Computed values

r2SCAN run on C10H6S2 (P-1, #2), pressure: 1.5 GPa finished: electron band mass = 1.36 m₀
vdW-DF-cx run on GeIn2S4 (C2/m) finished: electron band mass = 0.22 m₀
TASK run on Ag3BrI2 (Imm2, #44) finished: electron band mass = 0.26 m₀
LDA run on gold trichloride (P2_1/c, #14) finished: electron band mass = 1.79 m₀
BEEF-vdW run on ordered ZnSe0.8Te0.2 (R3m, #160) finished: electron band mass = 0.09 m₀
HSE06 run on MgHgZn2S3Se (Cm, #8) finished: electron band mass = 0.17 m₀
r2SCAN run on PbSrPBr (R3m, #160), +1% [1-100] uniaxial strain finished: electron band mass = 0.28 m₀
MGGAC run on Ga5ScN6 (Pmm2, #25) finished: electron band mass = 0.24 m₀
rev-vdW-DF2 run on C3BrN (P2_1/m, #11), pressure: 2 GPa finished: electron band mass = 0.83 m₀
OFR2 run on KTlCdSnS4 (I222, #23) (remark: doubtful) finished: electron band mass = 0.63 m₀
mTASK run on C4H10Se (P2_1, #4), pressure: 2 GPa finished: electron band mass = 1.44 m₀
HSEsol run on In2O3 (Cmc21) finished: electron band mass = 0.30 m₀; vs measured: In2O3 (Ia-3): electron mass = 0.3 m_e (density-of-states)
HSE06+D3(BJ) run on C22H12S2 (P21), at 6 GPa finished: electron band mass = 1.24 m₀
PBEsol+D3(BJ) run on AsOF (P2_1, #4), +0.5% equibiaxial strain in (010) finished: electron band mass = 1.12 m₀
r²SCAN+rVV10 run on C10H10Br2N2Pd (C2/m, #12), (100)-plane biaxial strain: -3%, cell clamped out of plane (remark: doubtful) finished: electron band mass = 1.74 m₀
GLLB-SC run on zinc-blende beryllium selenide (F-43m, #216) finished: electron band mass = 0.35 m₀